Relaxed structures from a DFT study of AlClI3 adsorbed on Al/Cu-terminated η2-CuAl(001) (axes b < c < a)

They can include metastable forms and reference structures, such as a clean host or a free molecule. Learned potentials proposed many of the starting structures, and made any amorphous part.

A slab (Al61ClCu55I3), relaxed in rev-vdW-DF2 with the first 80 atoms held:
120
Lattice="11.861 0 0 -5.7262 10.3872 0 0 0 30" pbc="T T F"
Al 3.222 1.439 6
Cu 5.719 1.651 6.026
Al -0.295 3.516 6
Cu 2.202 3.728 6.026
Al 8.048 5.594 6
Cu -1.315 5.806 6.026
Al 4.531 7.671 6
Cu 7.028 7.883 6.026
Al 1.013 9.749 6
Cu 3.511 9.961 6.026
Al 8.217 1.863 6.053
Al 4.699 3.94 6.053
Al 1.182 6.018 6.053
Al -2.335 8.095 6.053
Al 6.008 10.173 6.053
Cu 1.074 1.818 7.314
Cu 9.417 3.895 7.314
Cu 5.9 5.973 7.314
Cu 2.382 8.05 7.314
Cu -1.135 10.128 7.314
Cu 10.333 1.429 7.399
Cu 6.815 3.507 7.399
Cu 3.298 5.584 7.399
Cu -0.219 7.662 7.399
Cu -3.737 9.739 7.399
Al 5.745 1.694 8.638
Al 2.228 3.772 8.638
Al -1.29 5.849 8.638
Al 7.054 7.926 8.638
Al 3.536 10.004 8.638
Al 2.954 0.985 8.86
Al -0.563 3.063 8.86
Al 7.78 5.14 8.86
Al 4.263 7.217 8.86
Al 0.745 9.295 8.86
Al 0.163 0.276 9.083
Al 8.507 2.353 9.083
Al 4.989 4.431 9.083
Al 1.472 6.508 9.083
Al -2.046 8.586 9.083
Cu 7.436 0.541 10.321
Cu 3.919 2.618 10.321
Cu 0.401 4.696 10.321
Cu -3.116 6.773 10.321
Cu 5.227 8.851 10.321
Cu 4.834 0.152 10.406
Cu 1.317 2.229 10.406
Cu -2.201 4.307 10.406
Cu 6.143 6.384 10.406
Cu 2.625 8.462 10.406
Al 9.552 0.107 11.668
Cu 0.189 0.319 11.694
Al 2.686 0.531 11.72
Al 6.035 2.185 11.668
Cu 8.532 2.397 11.694
Al -0.832 2.608 11.72
Al 2.517 4.262 11.668
Cu 5.015 4.474 11.694
Al 7.512 4.686 11.72
Al -1 6.34 11.668
Cu 1.497 6.551 11.694
Al 3.995 6.763 11.72
Al -4.518 8.417 11.668
Cu -2.02 8.629 11.694
Al 0.477 8.841 11.72
Cu 7.404 0.486 12.982
Cu 3.886 2.564 12.982
Cu 0.369 4.641 12.982
Cu -3.148 6.718 12.982
Cu 5.195 8.796 12.982
Cu 4.802 0.097 13.067
Cu 1.284 2.175 13.067
Cu -2.233 4.252 13.067
Cu 6.111 6.33 13.067
Cu 2.593 8.407 13.067
Al 0.214 0.362 14.305
Al 8.557 2.44 14.305
Al 5.04 4.517 14.305
Al 1.523 6.595 14.305
Al -1.995 8.672 14.305
Al 2.28 3.837 14.532
Al -1.251 5.922 14.526
Al 7.09 8.003 14.533
Al 5.763 1.752 14.551
Al 3.578 10.044 14.552
Al 2.952 1.03 14.722
Al 4.305 7.242 14.728
Al 0.755 9.31 14.685
Al -0.538 3.111 14.752
Al 7.813 5.189 14.759
Cu -0.303 7.517 16.048
Cu 7.691 0.974 16.094
Cu 10.247 1.286 16.072
Cu 6.731 3.364 16.075
Cu 0.655 5.124 16.14
Cu 3.181 5.469 16.075
Cu -3.786 9.581 16.081
Cu 4.2 3.054 16.192
Cu -2.856 7.212 16.172
Cu 5.47 9.307 16.189
Al 0.607 0.986 17.108
Al 8.922 3.054 17.145
Al 5.389 5.165 17.111
Cu 0.836 9.444 17.107
Cu 3.083 1.119 17.192
Cu 4.308 7.4 17.203
Cu -0.467 3.216 17.253
Al 2.021 3.387 17.314
Cu 7.867 5.299 17.259
Al -1.5 5.485 17.326
Al 6.808 7.557 17.309
Al 1.816 7.166 17.413
Al -1.629 9.223 17.393
Al 5.561 1.319 17.468
Al 3.287 9.659 17.473
Al 0.801 9.539 19.437
Cl 5.952 1.592 19.728
I 1.467 6.675 20.047
I -1.821 8.873 20.163
I 3.406 10.258 20.194

A slab (Al61ClCu55I3), relaxed in rev-vdW-DF2 with the first 80 atoms held:
120
Lattice="11.861 0 0 -5.7262 10.3872 0 0 0 30" pbc="T T F"
Al 3.222 1.439 6
Cu 5.719 1.651 6.026
Al -0.295 3.516 6
Cu 2.202 3.728 6.026
Al 8.048 5.594 6
Cu -1.315 5.806 6.026
Al 4.531 7.671 6
Cu 7.028 7.883 6.026
Al 1.013 9.749 6
Cu 3.511 9.961 6.026
Al 8.217 1.863 6.053
Al 4.699 3.94 6.053
Al 1.182 6.018 6.053
Al -2.335 8.095 6.053
Al 6.008 10.173 6.053
Cu 1.074 1.818 7.314
Cu 9.417 3.895 7.314
Cu 5.9 5.973 7.314
Cu 2.382 8.05 7.314
Cu -1.135 10.128 7.314
Cu 10.333 1.429 7.399
Cu 6.815 3.507 7.399
Cu 3.298 5.584 7.399
Cu -0.219 7.662 7.399
Cu -3.737 9.739 7.399
Al 5.745 1.694 8.638
Al 2.228 3.772 8.638
Al -1.29 5.849 8.638
Al 7.054 7.926 8.638
Al 3.536 10.004 8.638
Al 2.954 0.985 8.86
Al -0.563 3.063 8.86
Al 7.78 5.14 8.86
Al 4.263 7.217 8.86
Al 0.745 9.295 8.86
Al 0.163 0.276 9.083
Al 8.507 2.353 9.083
Al 4.989 4.431 9.083
Al 1.472 6.508 9.083
Al -2.046 8.586 9.083
Cu 7.436 0.541 10.321
Cu 3.919 2.618 10.321
Cu 0.401 4.696 10.321
Cu -3.116 6.773 10.321
Cu 5.227 8.851 10.321
Cu 4.834 0.152 10.406
Cu 1.317 2.229 10.406
Cu -2.201 4.307 10.406
Cu 6.143 6.384 10.406
Cu 2.625 8.462 10.406
Al 9.552 0.107 11.668
Cu 0.189 0.319 11.694
Al 2.686 0.531 11.72
Al 6.035 2.185 11.668
Cu 8.532 2.397 11.694
Al -0.832 2.608 11.72
Al 2.517 4.262 11.668
Cu 5.015 4.474 11.694
Al 7.512 4.686 11.72
Al -1 6.34 11.668
Cu 1.497 6.551 11.694
Al 3.995 6.763 11.72
Al -4.518 8.417 11.668
Cu -2.02 8.629 11.694
Al 0.477 8.841 11.72
Cu 7.404 0.486 12.982
Cu 3.886 2.564 12.982
Cu 0.369 4.641 12.982
Cu -3.148 6.718 12.982
Cu 5.195 8.796 12.982
Cu 4.802 0.097 13.067
Cu 1.284 2.175 13.067
Cu -2.233 4.252 13.067
Cu 6.111 6.33 13.067
Cu 2.593 8.407 13.067
Al 0.214 0.362 14.305
Al 8.557 2.44 14.305
Al 5.04 4.517 14.305
Al 1.523 6.595 14.305
Al -1.995 8.672 14.305
Al -1.249 5.918 14.534
Al 7.095 7.997 14.535
Al 3.577 10.073 14.534
Al 5.775 1.754 14.551
Al 2.265 3.827 14.551
Al 2.983 1.034 14.749
Al -0.552 3.122 14.744
Al 0.791 9.334 14.744
Al 7.81 5.196 14.756
Al 4.297 7.271 14.755
Cu 10.254 1.299 16.067
Cu 6.737 3.376 16.06
Cu 3.221 5.452 16.059
Cu -0.295 7.529 16.067
Cu -3.81 9.615 16.055
Cu 7.685 0.996 16.182
Cu 4.179 3.059 16.196
Cu 0.68 5.134 16.182
Cu -2.845 7.228 16.195
Cu 5.495 9.307 16.195
Al 0.603 1.033 17.11
Al 8.941 3.083 17.113
Al 5.418 5.156 17.118
Al 1.901 7.242 17.113
Al -1.595 9.337 17.11
Cu -0.455 3.232 17.244
Cu 0.841 9.471 17.244
Cu 3.053 1.152 17.278
Cu 7.883 5.307 17.26
Al -1.497 5.474 17.316
Cu 4.359 7.388 17.26
Al 6.834 7.555 17.315
Al 3.308 9.641 17.316
Al 5.553 1.379 17.451
Al 2.044 3.451 17.451
I 6.107 2.181 20.145
I 2.481 4.325 20.145
I 2.464 0.158 20.235
Al 3.684 2.22 21.121
Cl 3.781 2.386 23.218
